Simulation summary

compound & symmetry & system & functional & remark & result \\
\hline
Gd6UO12 & R-3, No. 148 & - & DFT-r2SCAN & - & directionally averaged hole effective mass (harmonic mean) 2.106 m₀; largest single-site spin moment (m_max) 6.746 μ_B \\
BaNa2GeSSe3 & P1, No. 1 & - & DFT-PBEsol & doubtful: it relaxed to a cell whose proportions differ from the given one's by over 8% & directionally averaged hole effective mass (harmonic mean) 0.955 m₀ \\
C5FeO5 & C2/c, No. 15 & - & r²SCAN+D3(BJ) & doubtful & directionally averaged hole effective mass (harmonic mean) 6.384 m₀ \\
RbF5 & I41/amd & on the lattice of KF5 & DFT-r2SCAN & doubtful & directionally averaged hole effective mass (harmonic mean) 0.441 m₀ \\
MgBAsO5 & P3121, No. 152 & - & DFT-PBEsol & doubtful & directionally averaged hole effective mass (harmonic mean) 1.812 m₀ \\
RbBaCl3 & P4/mbm & - & BEEF-vdW & doubtful & directionally averaged hole effective mass (harmonic mean) 2.929 m₀ \\
SrZrSbPO8 & Cm, No. 8 & - & DFT-PBEsol & doubtful & directionally averaged hole effective mass (harmonic mean) 4.013 m₀ \\
Zn2HfSe4 & I-42m, No. 121 & - & MS1 & - & directionally averaged hole effective mass (harmonic mean) 0.828 m₀ \\
K4AuCuAsP & Cm, No. 8 & - & DFT-r2SCAN & - & directionally averaged hole effective mass (harmonic mean) 1.745 m₀ \\
CuAg3Zn2Si2S8 & P1, No. 1 & uniaxial [010] strain of +2%, laterally clamped & DFT-r2SCAN & - & directionally averaged hole effective mass (harmonic mean) 0.954 m₀; strain energy 2.432 meV per atom; σ (uniaxial, tension positive) 1.986 GPa \\
GeHfO3 & Pm-3m, No. 221 & pressure: 6 GPa & TASK & doubtful & directionally averaged hole effective mass (harmonic mean) 2.183 m₀ \\
CaBiSe2F & P4/nmm, No. 129 & - & MS2 & - & directionally averaged hole effective mass (harmonic mean) 0.137 m₀; median of the energy distribution of optical transitions 1.862 eV \\